Calculated properties

crystal	symmetry	system	functional	largest span of ¹⁹F's shielding [ppm]
rhombohedral YOF	R-3m	element: F	an NMR calculation (GIPAW in PBEsol)	80